DFT results

With rSCAN, we obtain for tetragonal RbHI2 (I4/mcm) an E_f of -0.99 eV per atom.
With CAM-B3LYP+SOC, we obtain for YLu2F3Br6 (C2/m) (+1% uniaxial strain along [001]) a calculated band gap of 7.71 eV.
With MACE-MPA-0 (machine-learned potential), we obtain for tetragonal ordered AgCl0.75Br0.25 (I-42m) a volume per atom of 29.0 Å^3/atom.
With DFT (PBEsol), we obtain for tetragonal MgAg2HfTe4 (I-42m) a harmonic average of the effective mass of holes over crystal directions of 1.195 m_0, a shear modulus (VRH average) of 8.49 GPa, an isotropic Young's modulus in the Voigt–Reuss–Hill (VRH) scheme of 23.95 GPa, a C11 of 53.84 GPa, a C12 of 42.23 GPa and a C13 of 38.94 GPa.